First-principles data

Within r2SCAN+rVV10, octafluorocyclobutane adsorbed on Si(111), with one Cl on each top Si atom (coverage 0.87 per nm², intact) is found to have a deformation energy of the surface of 0.00 eV, a deformation energy of the adsorbate of 0.00 eV, an interaction energy of the deformed adsorbate and surface of -0.27 eV and a nonlocal dispersion term of the adsorption energy of -0.21 eV.